## non-crystalline In–Ga–Zn oxide with [In]:[Ga]:[Zn] = 3:1:1, O atom (bonded to 3 In and 1 Ga; 2.96 Å from the defect) at an O vacancy (charge 0; the missing O was bonded to 4 In; nearest metals In at 1.8 Å, In at 1.9 Å, In at 2.3 Å, In at 2.8 Å and Zn at 3.8 Å)
r2SCAN results
remark: not checked against measurements; a learned potential made the glass; the structure isn't a minimum in HSE06; includes a lasting rearrangement of the glass; with the core hole its sign may differ
initial-state O 1s binding-energy shift (relative to its element's mean in the defect-free film): 0.15 eV
initial-state O 1s binding-energy shift (relative to the same atom without the defect): -0.38 eV

## amorphous TiO2, reaction Ti-O + HCl → Ti-Cl + H-O of one molecule with one Ti-O bond, at one 2.02 Å bond picked as typical, with the attacked Ti bonded to 6 O, and the leaving O to 3 Ti at angles of 101° and 138° to the bond
r²SCAN on r²SCAN+rVV10 geometries results
remark: the same calculation in r2SCAN+rVV10 missed its lab check on reaction energies; a learned potential made the glass; other bonds change too; the search is unsure in glasses with a metal; the molecule splits at another bond first; the attacked bond doesn't fully break
reaction energy (from the free gas and the empty glass, negative if favourable): 1.45 eV

## decomposition HCOOH* → HCO* + OH* at 1.8 (Cp) nm⁻² precoverage on Ru(10$\bar{1}$5), 1.69 nm² cell
optB88-vdW//rev-vdW-DF2 results
remark: the same calculation in rev-vdW-DF2 missed its lab check on clean surfaces' barriers; any barrier to entering the layer is left out
energy of the transition state relative to the gas-phase reactant: -0.82 eV

## amorphous oxide of In and Ga in the atomic ratio 1:5, O atom (bonded to 3 Ga; 3.79 Å from the defect) at interstitial H (charge -1; as H on metal; nearest metals Ga at 1.5 Å, Ga at 2.7 Å, Ga at 2.9 Å, In at 3.2 Å and Ga at 3.3 Å)
HSE06 on r²SCAN geometries results
remark: such values missed their lab check; a learned potential made the glass; usually not the lowest form at this charge; includes a lasting rearrangement of the glass
quadrupole coupling C_Q of ¹⁷O: 7.29 MHz